Calculated properties

Cs₃Ac₃ThSe₈ (space group R-3m) by r2SCAN+rVV10 -> avg. Bader charge (Cs) 0.80 e, avg. Bader charge (Ac) 2.01 e, avg. Bader charge (Th) 2.25 e, avg. Bader charge (Se) -1.34 e
Rb₃CaAs₂O₆ (space group P-3m1) by r2SCAN meta-GGA -> density of electronic states at εF 0.38 per eV per atom
Ni3O4 (space group Fd-3m) by r2SCAN+U -> mean Ni Bader volume 8.3 Å^3, mean O Bader volume 10.8 Å^3
Mg5Rh4In (space group P4/mmm) by r2SCAN meta-GGA -> avg. Bader charge (Mg) 1.57 e, avg. Bader charge (Rh) -1.75 e, avg. Bader charge (In) -0.87 e
TiV₄Mn (space group C2/m) by r2SCAN meta-GGA -> resistivity × MFP, worst axis 14.3 ×10⁻¹⁶ Ω m²
NaTl₅Cl₆ (space group C2/m) by r2SCAN+rVV10 -> average electron effective mass 0.44 mₑ
tetragonal tungsten bronze K₂YNb₅O₁₅ by r2SCAN meta-GGA -> electric field gradient Vzz at K 1.67 ×10²¹ V/m², asymmetry parameter η of the K EFG tensor 0.39, magnitude of e²qQ/h at the K site 2.44 MHz, highest pure quadrupole resonance frequency of potassium 1.25 MHz, electric field gradient Vzz at Y 1.89 ×10²¹ V/m², asymmetry parameter η of the Y EFG tensor 0.00
EuGa₂Se₄ (space group Cccm) by r2SCAN+rVV10 -> electric field gradient Vzz at Eu 5.23 ×10²¹ V/m², asymmetry parameter η of the Eu EFG tensor 0.60, magnitude of e²qQ/h at the Eu site 114 MHz, highest pure quadrupole resonance frequency of europium 32.3 MHz, electric field gradient Vzz at Ga -2.20 ×10²¹ V/m², asymmetry parameter η of the Ga EFG tensor 0.47
Pd₂Zn₅ (space group C2/c) by r2SCAN meta-GGA -> bare plasma frequency ωpl 6.49 eV, root-mean-square Fermi velocity 8.93 ×10⁵ m/s, interconnect figure of merit ρλ 11.1 ×10⁻¹⁶ Ω m², ωp,min 5.76 eV, maximum Drude plasma frequency 6.88 eV, electrical resistivity times electron mean free path (ρ·λ) for transport along the best axis 10.1 ×10⁻¹⁶ Ω m²
Sr₃AlN₃ (space group P6₃/m) by r2SCAN meta-GGA -> electron DOS effective mass 0.25 mₑ, 300 K effective density of conduction-band states NC 3.2e+18 cm⁻³, energy offset of the second conduction band from the first 1.60 eV, hole mass 2.4 mₑ, hole DOS effective mass 4.8 mₑ, effective density of states in the valence band at 300 K 2.6e+20 cm⁻³
Ba2Au3Zn4Sn (space group P-4m2) by r2SCAN meta-GGA -> resistivity × MFP, worst axis 47.9 ×10⁻¹⁶ Ω m²
SrH2Cl2 (space group C2/m) by r2SCAN with spin–orbit coupling -> valence-band spin splitting 0.00 meV, spin-splitting coefficient αVB 0.00 eV Å, conduction-band spin splitting 0.00 meV, spin-splitting strength α in the conduction band 0.00 eV Å
Ti₅MoPt₂ (space group I4/mmm) by r2SCAN meta-GGA -> avg. Bader charge (Ti) 1.08 e, avg. Bader charge (Mo) -1.82 e, avg. Bader charge (Pt) -1.79 e
AgBr₃ (space group R-3m) by r2SCAN+rVV10 -> ΔEf -0.19 eV per atom
Sc₆RuAs₂ (space group P-62m) by r2SCAN meta-GGA -> reflectivity for light of wavelength 450 nm 40 %, reflectivity for light of wavelength 550 nm 35 %, reflectivity for light of wavelength 633 nm 44 %, reflectivity for light of wavelength 650 nm 46 %
LiCeCuP₂ (space group P3m1) by r2SCAN meta-GGA -> electron DOS effective mass 14 mₑ, 300 K effective density of conduction-band states NC 1.3e+21 cm⁻³, energy offset of the second conduction band from the first 0.08 eV, hole mass 1.5 mₑ, hole DOS effective mass 3.2 mₑ, effective density of states in the valence band at 300 K 1.4e+20 cm⁻³
β-BaZn₂P₂ by r2SCAN meta-GGA -> electric field gradient Vzz at Ba -1.75 ×10²¹ V/m², asymmetry parameter η of the Ba EFG tensor 0.00, magnitude of e²qQ/h at the Ba site 9.97 MHz, highest pure quadrupole resonance frequency of barium 4.99 MHz, electric field gradient Vzz at Zn -0.31 ×10²¹ V/m², asymmetry parameter η of the Zn EFG tensor 0.00
Y₃NiPt₂Sn₃ (space group P-62m) by r2SCAN meta-GGA -> Y 4d orbital occupancy per atom 2.1, normalized first moment of the occupied Y 4d projected density of states about EF -2.79 eV, Ni 3d orbital occupancy per atom 8.9, normalized first moment of the occupied Ni 3d projected density of states about EF -2.11 eV, Pt 5d orbital occupancy per atom 9.0, normalized first moment of the occupied Pt 5d projected density of states about EF -3.58 eV
MnF₅ (space group P2₁) by r2SCAN+U+rVV10 -> bulk modulus B0 16 GPa
Cu2SnTe4 (space group I-42m), 119Sn Mössbauer spectrum by r2SCAN+rVV10 -> δIS (Sn, rel. to CaSnO₃ or SnO₂) 2.09 mm/s, quadrupole splitting (QS) at the Sn site -0.14 mm/s, electric field gradient Vzz at Sn 1.74 ×10²¹ V/m², asymmetry parameter η of the Sn EFG tensor 0.00
BaCu₄VO(PO₄)₄ (space group P42₁2) by r2SCAN+U -> antiferromagnetic transition temperature 10 K, T_MFA 32 K, Curie–Weiss temperature -43 K
AgAuSe₂ (space group P2₁/c) by HSE06 hybrid DFT -> calculated Eg 0.00 eV
SrCu₃Hf₄O₁₂ (space group Im-3) by r2SCAN meta-GGA -> bulk modulus B0 209 GPa
Y₄SiTe₂Se (space group P2/m) by r2SCAN+rVV10 -> bare plasma frequency ωpl 3.51 eV, root-mean-square Fermi velocity 5.81 ×10⁵ m/s, interconnect figure of merit ρλ 24.2 ×10⁻¹⁶ Ω m², ωp,min 2.83 eV, maximum Drude plasma frequency 3.88 eV, electrical resistivity times electron mean free path (ρ·λ) for transport along the best axis 20.3 ×10⁻¹⁶ Ω m²